Computed values

compound  system  theory  shortest interfacial N-W bond, adsorbate N to substrate W [Å]
1,2,4-triazole adsorbed on bare W(110)  molecularly adsorbed at 0.88 per nm²  rev-vdW-DF2  2.12